## La3Al3N2O6 (Cm, #8), uniaxial ε_[001] = +2.4%, ε⊥ = 0
PET-OMat-S (machine-learned potential) results
energy relative to the unstrained cell: 5.244 meV/atom
uniaxial stress, positive in tension: 4.443 GPa

## CdNiTiTe4, freestanding sheet, +1% in-plane biaxial strain
PET-OMat-S (machine-learned potential) results
energy relative to the unstrained cell: 0.982 meV/atom
mean in-plane stress, positive in tension: 0.860 N/m

## SrH4O3 (Pmc21, #26), ε_biax = +0.8% in the (100) plane
optB88-vdW results
energy relative to the unstrained cell: 0.320 meV/atom
mean in-plane stress, positive in tension: 0.683 GPa

## RbYCdN2 (P222), -1.2% biaxial strain in the (100) plane
PBEsol results
energy relative to the unstrained cell: 2.204 meV/atom
mean in-plane stress, positive in tension: -1.174 GPa

## MgGeN2 (P3m1), +4.5% shear strain between [1-100] and [0001]
PBEsol results
energy relative to the unstrained cell: 4.168 meV/atom
shear stress: 2.480 GPa

## In2AlAsSb2 (F222, #22), ε_biax = +1.5% in the (001) plane
PET-OMat-S (machine-learned potential) results
energy relative to the unstrained cell: 2.954 meV/atom
mean in-plane stress, positive in tension: 1.254 GPa

## alpha-MgCl2 (R-3m), +3% biaxial strain in the (0001) plane, other dimensions held
PBE+D3(BJ) results
energy relative to the unstrained cell: 10.35 meV/atom
mean in-plane stress, positive in tension: 2.391 GPa

## ordered TiSe0.5S0.5 (Imm2, #44), ε_biax = -1.5% in the (100) plane
PET-OMAD-S (machine-learned potential) results
energy relative to the unstrained cell: 6.425 meV/atom
mean in-plane stress, positive in tension: -4.483 GPa